Calculated properties

With transition-state theory on r2SCAN+rVV10, we obtain for one H2 molecule in amorphous Si₂₈B₂₄N₅₄C₈H₁₀ cell representing SiBCN with 8 at.% H (at one cell's bottleneck, in a ring of 3 Si, 4 B, 1 C and 6 N atoms, centred 1.54 Å from the nearest atom of the undisturbed glass, closest contact H to H 1.79 Å) (remark: not checked against measurements; the glass is a bond-switching model; for the intact gas, which may also react with the glass; uncertain by an order of magnitude or more; a real film may be far more permeable) a cell-specific log10 permeability (mol/(m s Pa), dilute gas, T = 25 °C) of -25.3, a cell-specific log10 permeability (mol/(m s Pa), dilute gas, T = 200 °C) of -20.9 and a cell-specific log10 permeability (mol/(m s Pa), dilute gas, T = 400 °C) of -18.6.
With transition-state theory on r2SCAN+rVV10, we obtain for one NO molecule in densified a-SiO₂ (single-cell bottleneck in a ring containing 8 silicon and 8 oxygen atoms, center-to-nearest-atom distance 1.68 Å in the pristine glass, closest approach 2.36 Å between N and O) (remark: not checked against measurements; the glass is a bond-switching model; the search can miss sites where the gas takes an electron or reacts; a lower path may be missing; uncertain by an order of magnitude or more; a real film may be far more permeable) a cell-specific log10 permeability (mol/(m s Pa), dilute gas, T = 25 °C) of -39.2, a cell-specific log10 permeability (mol/(m s Pa), dilute gas, T = 200 °C) of -30.6, a cell-specific log10 permeability (mol/(m s Pa), dilute gas, T = 400 °C) of -26.1 and a cell-specific log10 permeability (mol/(m s Pa), dilute gas, T = 900 °C) of -21.5.
Calculations on one Kr atom in OSG (SiCOH) with a Si-CH₂-Si to Si-O-Si ratio of 1:3 (Si₃₂C₁₆O₄₈H₃₂ cell) (one cell's bottleneck, 11 Si/3 C/8 O ring, center 0.95 Å from nearest pristine-glass atom, min. contact 2.43 Å (Kr–H)) with transition-state theory on r2SCAN+rVV10 (remark: not checked against measurements; the glass is a bond-switching model; may hold only below about 10^5 Pa; uncertain by an order of magnitude or more; a real film may be far more permeable) yield a cell-specific log10 permeability (mol/(m s Pa), dilute gas, T = 25 °C) of -41.6.
With transition-state theory on r2SCAN+rVV10, we obtain for one HCl molecule in silicon oxycarbide (amorphous, 9 at% C, 0 at% H, model formula Si42C10O64) (in the ring of 8 Si, 2 C and 6 O forming one cell's limiting constriction, whose centre lies 1.79 Å from the nearest atom of the undistorted network, shortest contact 1.58 Å for H···O) (remark: not checked against measurements; the glass is a bond-switching model; for the intact gas, which may also react with the glass; uncertain by an order of magnitude or more; a real film may be far more permeable) a cell-specific log10 permeability (mol/(m s Pa), dilute gas, T = 200 °C) of -60.1, a cell-specific log10 permeability (mol/(m s Pa), dilute gas, T = 400 °C) of -47.0 and a cell-specific log10 permeability (mol/(m s Pa), dilute gas, T = 900 °C) of -33.7.
Calculations on one CO2 molecule in phosphosilicate glass (PSG) with P:Si = 1:8 (Si₃₂P₄O₇₄ model) with transition-state theory on rev-vdW-DF2 on r2SCAN+rVV10 geometries (remark: not checked against measurements; the glass is a bond-switching model; uncertain by an order of magnitude or more; a real film may be far more permeable; in some cells what the saddle joins is unconfirmed, or the barrier is only a lower bound for its path) yield a log₁₀[P/(mol m⁻¹ s⁻¹ Pa⁻¹)] for the dilute gas at 200 °C, 5-cell median of -26.6, a log₁₀[P/(mol m⁻¹ s⁻¹ Pa⁻¹)] for the dilute gas at 400 °C, 5-cell median of -23.4 and a log₁₀[P/(mol m⁻¹ s⁻¹ Pa⁻¹)] for the dilute gas at 900 °C, 5-cell median of -20.0.
Calculations on one CO2 molecule in amorphous SiCN:H dielectric whose H atomic fraction is 39% (represented by Si₃₆N₂₂C₂₈H₅₄) with transition-state theory on r2SCAN on r2SCAN+rVV10 geometries (remark: not checked against measurements; the glass is a bond-switching model; for the intact gas, which may also react with the glass; uncertain by an order of magnitude or more; a real film may be far more permeable; in some cells the top is approximate, as no saddle converged) yield a log₁₀[P/(mol m⁻¹ s⁻¹ Pa⁻¹)] for the dilute gas at 200 °C, 5-cell median of -20.9 and a log₁₀[P/(mol m⁻¹ s⁻¹ Pa⁻¹)] for the dilute gas at 400 °C, 5-cell median of -19.3.
Calculations on one CH4 molecule in methylated silica glass (SiCOH) with three Si atoms for every two methyl groups (simulation cell Si₂₇C₁₈O₄₅H₅₄) with transition-state theory on r2SCAN on r2SCAN+rVV10 geometries (remark: not checked against measurements; the glass is a bond-switching model; uncertain by an order of magnitude or more; a real film may be far more permeable; in some cells the gas only turns or shifts at the saddle, or one of the path's saddles is unconfirmed, so the barrier may be too low, or a lower path may be missing, or the top is approximate, as no saddle converged, or what the saddle joins is unconfirmed, or the barrier is only a lower bound for its path) yield a log₁₀[P/(mol m⁻¹ s⁻¹ Pa⁻¹)] for the dilute gas at 25 °C, 5-cell median of -21.5, a log₁₀[P/(mol m⁻¹ s⁻¹ Pa⁻¹)] for the dilute gas at 200 °C, 5-cell median of -18.7 and a log₁₀[P/(mol m⁻¹ s⁻¹ Pa⁻¹)] for the dilute gas at 400 °C, 5-cell median of -17.3.
Calculations on one H2O molecule in amorphous SiO2 with one OH group to six Si (modelled as Si36O75H6) with transition-state theory on r2SCAN on r2SCAN+rVV10 geometries (remark: not checked against measurements; the glass is a bond-switching model; uncertain by an order of magnitude or more; a real film may be far more permeable; in some cells a lower path may be missing) yield a log₁₀[P/(mol m⁻¹ s⁻¹ Pa⁻¹)] for the dilute gas at 200 °C, 5-cell median of -19.7 and a log₁₀[P/(mol m⁻¹ s⁻¹ Pa⁻¹)] for the dilute gas at 400 °C, 5-cell median of -18.4.
With transition-state theory on PBE0-D3(BJ) on r2SCAN+rVV10 geometries, we obtain for one HF molecule in amorphous Si₄₀O₄₀N₁₈C₁₀H₁₄ cell representing SiOCN with 11 at.% H (remark: not checked against measurements; the glass is a bond-switching model; for the intact gas, which may also react with the glass; uncertain by an order of magnitude or more; a real film may be far more permeable; in some cells one of the path's saddles is unconfirmed, so the barrier may be too low, or the gas only turns or shifts at the saddle) a log₁₀[P/(mol m⁻¹ s⁻¹ Pa⁻¹)] for the dilute gas at 200 °C, 5-cell median of -12.8 and a log₁₀[P/(mol m⁻¹ s⁻¹ Pa⁻¹)] for the dilute gas at 400 °C, 5-cell median of -13.0.
With transition-state theory on r2SCAN+rVV10, we obtain for one Kr atom in a-C:H with 36 at.% H (modeled as C₉₆H₅₄) (diffusion bottleneck in a single cell, its center 1.49 Å from the closest atom of the guest-free glass, closest contact d(Kr–H) = 1.94 Å) (remark: not checked against measurements; the glass is a bond-switching model; uncertain by an order of magnitude or more; a real film may be far more permeable) a cell-specific log10 permeability (mol/(m s Pa), dilute gas, T = 25 °C) of -86.9, a cell-specific log10 permeability (mol/(m s Pa), dilute gas, T = 200 °C) of -60.2 and a cell-specific log10 permeability (mol/(m s Pa), dilute gas, T = 400 °C) of -46.7.
With transition-state theory on r2SCAN+rVV10, we obtain for one H2 molecule in a-SiC:H (42 at.% H, Si₄₀C₄₄H₆₀) (bottleneck geometry for a single cell: centre to nearest atom of the empty glass 1.23 Å, shortest guest–glass separation H···H 1.76 Å) (remark: not checked against measurements; the glass is a bond-switching model; uncertain by an order of magnitude or more; a real film may be far more permeable) a cell-specific log10 permeability (mol/(m s Pa), dilute gas, T = 25 °C) of -20.3, a cell-specific log10 permeability (mol/(m s Pa), dilute gas, T = 200 °C) of -17.6 and a cell-specific log10 permeability (mol/(m s Pa), dilute gas, T = 400 °C) of -16.2.
Calculations on one Cl2 molecule in Si₂₈B₆P₄O₇₅ model of BPSG with three B and two P for every 14 Si (at one cell's bottleneck, in a ring of 5 Si, 1 B, 1 P and 7 O atoms, centred 2.19 Å from the nearest atom of the undisturbed glass, closest contact Cl to B 2.56 Å) with transition-state theory on r2SCAN+rVV10 (remark: not checked against measurements; the glass is a bond-switching model; uncertain by an order of magnitude or more; a real film may be far more permeable) yield a cell-specific log10 permeability (mol/(m s Pa), dilute gas, T = 200 °C) of -29.5, a cell-specific log10 permeability (mol/(m s Pa), dilute gas, T = 400 °C) of -25.6 and a cell-specific log10 permeability (mol/(m s Pa), dilute gas, T = 900 °C) of -21.5.